Computed values

We ran HSE06 hybrid DFT on rhombohedral CdMg<sub>3</sub>Ge<sub>8</sub> [R-3m] and found that its density of states within about 0.4 eV of the Fermi level is 0.198 states/eV per atom, its highest zone-centre vibration of the computed cell is 268.7 cm⁻¹ and its energy of mixing from MgGe2 and CdGe2 in the R-3m structure is 6.981 meV/atom.
We ran r2SCAN meta-GGA on hexagonal TiO [P-6m2] and found that its density of states within about 0.4 eV of the Fermi level is 0.071 states/eV per atom.